DFT results

Within DFT-r2SCAN, Ca4Ag5Zn2 in #10 is found to have a width of hyperbolic range of 0.00 eV and a mean interband ε2 from 800 to 2500 nm of 33.

Within DFT-r2SCAN, V3Fe3Al2 in R3m is found to have a states at the Fermi level of 0.027 per eV per atom.

Within DFT-HSE06, CsRbCdBr4 in #11 is found to have a calculated least direct gap of 4.39 eV and a calculated band gap with spin-orbit coupling of 4.32 eV.

Fe6Ni5Pd in Cmmm was studied in DFT-r2SCAN, where its nearest neighbours (Ni–Ni) equals 2.48 Å, its nearest neighbours (Fe–Ni) equals 2.49 Å and its nearest neighbours (Ni–Pd) equals 2.57 Å.

Sr2Pd6Ge in #164 was studied in DFT-r2SCAN, where its formation energy equals -0.6 eV per atom.

The 193Ir Mössbauer spectrum of YIr2GeSi in #129 was studied in DFT-r2SCAN, where its mean isomer shift against Ir metal equals 0.53 mm/s.

HfFe2P2 in #139 was studied in DFT-r2SCAN, where its mean Bader charge (Hf) equals 1.81 e, its mean Bader charge (Fe) equals -0.02 e and its mean Bader charge (P) equals -0.88 e.

Within r2SCAN+rVV10, Na4VSe4 in #137 is found to have a site moments (V) of 0.98 μB.

PuAl3 in Pm-3m was studied in DFT-r2SCAN, where its states at Fermi level with spin-orbit coupling equals 0.97 per eV per atom.

Within r2SCAN+rVV10, MnSnSe4 in C2/m is found to have a sizes of spin moments (with spin-orbit coupling, Mn) of 3.35 μB and a net spin moment (with spin-orbit coupling) of 2.96 μB per formula unit.

Within DFT-r2SCAN, Sr2UO5 in #14 is found to have a nearest neighbours (U–O) of 1.97 Å and a nearest neighbours (Sr–O) of 2.44 Å.

Within r2SCAN+U, CsTl2UCl6 in #146 is found to have a site moments (U) of 2.72 μB.

Ac3Pa2N5S2 in #139 was studied in DFT-r2SCAN, where its volume equals 20 Å³ per atom.

RbMgMoF6 in #74 was studied in r2SCAN+U, where its nearest neighbours (Mg–F) equals 1.91 Å, its nearest neighbours (Mo–F) equals 2.05 Å and its nearest neighbours (Rb–F) equals 2.88 Å.

BaEuSn in #62 was studied in DFT-r2SCAN, where its mean Bader charge (Ba) equals 1.15 e, its mean Bader charge (Eu) equals 1.10 e and its mean Bader charge (Sn) equals -2.25 e.

Within DFT-r2SCAN, Li4Sr3Si2N6 in #12 is found to have an electron effective mass of 0.75 electron masses.